First-principles data

Calculations on the point defect $\mathrm{V_{Cu}}^{0}$ (6-fold site) in MgCu$_{5}$ in F$\bar{4}$3m, #216 (Cu-rich environment, 48 atoms per supercell) with LDA (remark: doubtful: it includes the strain energy of another functional's geometry) yield a defect formation energy of 1.08 eV. Calculations on CrMn$_{2}$Ni(110) in P4/mmm, #123 (thickness t = 8.2 Å) with PBEsol+DMFT yield a largest long-lived d-shell local moment in the paramagnetic state of 3.314 μB and a largest instantaneous d-shell moment m$_{inst}$ of 3.531 μB. Calculations on CaC$_{4}$O$_{4}$(110) in I4$_{1}$/amd, #141 (thickness t = 4.9 Å) with PBEsol+D3(BJ) yield an electron affinity (EA) of 2.94 eV. With HISS, we obtain for an ultrathin sheet of SrMgBiI in R$\bar{3}$m, #166 (number of layers: 2) a calculated E$_{g}$ of 2.10 eV. With MS1, we obtain for the point defect $\mathrm{Al_{Ru}}^{0}$ (next to 4 Al, 9 Cu and 1 Ru) in Ru$_{2}$Cu$_{7}$Al$_{3}$ in P3m1, #156 (36-atom cell, chemical potentials of the pure elements) (remark: doubtful: it includes the strain energy of another functional's geometry) a defect formation energy of -1.32 eV. With rev-vdW-DF2, we obtain for CuTeSe(110) in P2$_{1}$3, #198 (thickness t = 8.9 Å) (remark: doubtful: it includes the strain energy of another functional's geometry) a surface energy of 0.47 J m-2. With BEEF-vdW, we obtain for neutral antisite vanadium on the Nb sublattice in TiNbV$_{4}$ in F$\bar{4}$3m, #216 (24-atom cell, chemical potentials of the pure elements) (remark: doubtful: it includes the strain energy of another functional's geometry) a defect formation energy of 0.48 eV. With HSE06, we obtain for La$_{2}$ScAg(110) in P4mm, #99 (thickness t = 20.1 Å) a N(E) within ~0.2 eV of E$_{F}$ of 1.015 states/eV per atom. Calculations on Hf$_{2}$Ta$_{3}$VC$_{6}$ in C2/m, #12 with HSE06 yield a N(E) within ~0.4 eV of E$_{F}$ of 0.237 states/eV per atom. With HSE06, we obtain for the point defect $\mathrm{V_{Nb}}^{0}$ in TiNbZn$_{2}$ in P4/mmm, #123 (32-atom simulation cell) a N(E) within ~0.4 eV of E$_{F}$ of 0.508 states/eV per atom. With HSE06, we obtain for Pt$_{3}$Cu$_{2}$(0001) in R$\bar{3}$m, #166 (thickness t = 10.8 Å) (remark: doubtful) a WF of 5.81 eV. Calculations on Nb$_{4}$Au in C2/m, #12 with mBEEF yield a N(E) within ~0.2 eV of E$_{F}$ of 0.884 states/eV per atom. Calculations on a (11$\bar{2}$0) thin film of La$_{2}$Zr$_{3}$Zn$_{2}$ (~8 Å thick, indexed on the ordered crystal's axes, outermost La replaced by Y) with HSE06 yield a calculated E$_{g}$ of 0.00 eV. Calculations on the point defect $\mathrm{Bi_{As}}$ in Pd$_{7}$ZnAs$_{2}$Te$_{2}$ in I4/mmm, #139 (sublattice concentration 1/4) with PBEsol yield a N(E) within ~0.4 eV of E$_{F}$ of 0.422 states/eV per atom. With PBEsol, we obtain for YTi$_{3}$O$_{6}$ in R3, #146 an isotropic aggregate V$_{P}$ of 7.651 km s⁻¹, a v$_{t}$ (polycrystal) of 3.695 km s⁻¹ and a Debye temperature Θ$_{D}$ from the average sound velocity of 555.2 K. Calculations on Co substituting for Ni in YbNiSb in F-43m (1 in 8) with EV93 (remark: 4f moments left out) yield a N(E) within ~0.4 eV of E$_{F}$ of 0.933 states/eV per atom, a spin polarization near the Fermi level of -11.48 %, a net spin magnetic moment per cell of 2.778 μB and a maximum local spin moment of 1.400 μB. With SCAN+rVV10, we obtain for Ti5Sb in Cmmm (remark: doubtful: it includes the strain energy of another functional's geometry) a ΔH$_{f}$ of -0.28 eV per atom. With SOGGA, we obtain for Ni$_{3}$B(110) in I$\bar{4}$, #82 (thickness t = 11.8 Å) a N(E) within ~0.2 eV of E$_{F}$ of 0.807 states/eV per atom. With SOGGA, we obtain for AgInTeSe in I2$_{1}$2$_{1}$2$_{1}$, #24 a modulus of rigidity (Hill average) of 13.73 GPa, a polycrystalline Young's modulus (Hill) of 37.74 GPa, an AgInTe$_{2}$–AgInSe$_{2}$ mixing energy (I$\bar{4}$2d endmembers as reference) of 11.64 meV per atom, a VRH Poisson's ratio of 0.374, an isotropic aggregate V$_{P}$ of 3.370 km s⁻¹ and a v$_{t}$ (polycrystal) of 1.512 km s⁻¹. Calculations on CsRbCd$_{2}$P$_{2}$ in P$\bar{3}$m1, #164 with PET-MAD-S 1.6 (machine-learned potential) yield an average volume per atom of 31.2 Å³ per atom. Calculations on P substituting for N (site 1 of 3) in a sheet of CuB2C8N8 (1 in 8) with LDA (remark: doubtful) yield an IP of 6.93 eV. With vdW-DF-C09, we obtain for ScIr$_{6}$Si$_{4}$ in P$\bar{6}$m2, #187 a N(E) within ~0.4 eV of E$_{F}$ of 0.354 states/eV per atom. With TM, we obtain for In substituting for Ga in V6CrGa in Pm-3 (1 in 4) a N(E) within ~0.4 eV of E$_{F}$ of 1.100 states/eV per atom. With r2SCAN, we obtain for Zr$_{3}$Au in P4/mmm, #123 a unit cell dimension a of 3.233 Å, a lattice constant c of 8.246 Å, a density of 9.066 g/cm3, a mean nearest-neighbour (NN) spacing of 3.033 Å and a minimum atomic pair distance r$_{min}$ of 2.986 Å.